DFT results

- 4H-CSi, Ga_Si-Ti_Si complex, 4H polytype, charge 0, spin 1/2, on the hexagonal site of Si and the quasi-cubic site of Si, about Cs symmetry: PBEsol on HSE06 geometries (remark: probably depends on the cell's size) net unpaired spin on all carbon atoms combined 0.90 electrons, net unpaired spin on all gallium atoms combined 0.02 electrons, net unpaired spin on all silicon atoms combined 0.08 electrons, net unpaired spin on all titanium atoms combined 0.00 electrons
- cubic diamond (C), Os_C, charge +1, spin 1/2, about D2d symmetry: PBEsol on HSE06 geometries (remark: not a gapped ground state in this method) net unpaired spin on all carbon atoms combined 0.54 electrons, net unpaired spin on all osmium atoms combined 0.46 electrons
- ordered Hf0.5Zr0.5O2 (Pc), C_O-W_Hf complex, polar orthorhombic phase, Hf and Zr in alternate (001) planes, charge -1, spin 1/2, on the O site with 1 Hf and 2 Zr at a mean 2.11 Å, about C1 symmetry: hybrid DFT (HSE06) net unpaired spin on all carbon atoms combined -0.07 electrons, net unpaired spin on all hafnium atoms combined 0.01 electrons, net unpaired spin on all oxygen atoms combined 0.20 electrons, net unpaired spin on all tungsten atoms combined 0.83 electrons, net unpaired spin on all zirconium atoms combined 0.03 electrons
- diamond cubic Si (Fd-3m), C_Si-Te_Si complex, charge +1, spin 1/2, about C3v symmetry: PBEsol on HSE06 geometries (remark: sensitive to the k-mesh) net unpaired spin on all carbon atoms combined 0.25 electrons, net unpaired spin on all silicon atoms combined 0.72 electrons, net unpaired spin on all tellurium atoms combined 0.02 electrons
- HfO2 (Pca21), C on O's site next to F on O's site, charge +2, spin 1/2, on the O site with 3 Hf at a mean 2.10 Å and the O site with 3 Hf at a mean 2.10 Å, about C1 symmetry: r2SCAN on HSE06 geometries (remark: the electron may be partly the host's own) net unpaired spin on all carbon atoms combined 0.62 electrons, net unpaired spin on all fluorine atoms combined 0.02 electrons, net unpaired spin on all hafnium atoms combined 0.13 electrons, net unpaired spin on all oxygen atoms combined 0.23 electrons
- monoclinic O2Zr, C_O-Y_Zr complex, charge +2, spin 1/2, on the O site with 3 Zr at a mean 2.09 Å, about C1 symmetry: r2SCAN on HSE06 geometries net unpaired spin on all carbon atoms combined 0.51 electrons, net unpaired spin on all oxygen atoms combined 0.29 electrons, net unpaired spin on all yttrium atoms combined 0.00 electrons, net unpaired spin on all zirconium atoms combined 0.21 electrons
- beta-N4Si3, C_Si-Ge_Si complex, charge -1, spin 1/2, about C1 symmetry: DD-PBE0 on HSE06 geometries net unpaired spin on all carbon atoms combined 0.62 electrons, net unpaired spin on all germanium atoms combined 0.04 electrons, net unpaired spin on all nitrogen atoms combined 0.21 electrons, net unpaired spin on all silicon atoms combined 0.13 electrons
- β-Ga2O3 (C2/m), C_O-Li_i complex, charge 0, spin 1/2, on the O site with 4 Ga at a mean 2.01 Å, about C1 symmetry: hybrid DFT (HSE06) (remark: this charge is never the stable one) net unpaired spin on all carbon atoms combined 0.68 electrons, net unpaired spin on all gallium atoms combined 0.11 electrons, net unpaired spin on all lithium atoms combined 0.00 electrons, net unpaired spin on all oxygen atoms combined 0.21 electrons